Simulation summary

Crystal; Symmetry; System; Method; Remark; Result
Mg₂TiGeO₆; R3, #146; -; PBEsol; -; "hole mass (harmonic mean over directions) 1.541 m_e; shear modulus (Hill average) 90.08 GPa; Young's modulus (Hill average) 230.8 GPa; elastic constant C11 333.7 GPa; elastic constant C12 144.1 GPa"
Na₂TaNbO₆; R3, #146; under biaxial strain of +2% in the (0001) plane; PBE; doubtful; hole mass (harmonic mean over directions) 2.683 m_e
SnSSe; Cc, #9; [010] axis strained uniaxially by -1.6%; PBE; -; hole mass (harmonic mean over directions) 0.917 m_e
α-magnesium sulfate; -; under biaxial strain of -0.5% in the (001) plane; rev-vdW-DF2; -; hole mass (harmonic mean over directions) 2.012 m_e
Cs2NaYCl6; P4/mmm; at 8 GPa; r2SCAN; doubtful; hole mass (harmonic mean over directions) 3.477 m_e
WMoS₃Se; Cm, #8; under biaxial strain of -0.75% in the (100) plane; PBE; -; hole mass (harmonic mean over directions) 0.824 m_e
InAlMgO₄; R3m, #160; [112̄0]–[0001] shear strain: +4.5%; r²SCAN+D3(BJ)-ATM; doubtful; hole mass (harmonic mean over directions) 2.161 m_e
PbZnSSe; P6₃mc, #186; -; r2SCAN; -; hole mass (harmonic mean over directions) 0.525 m_e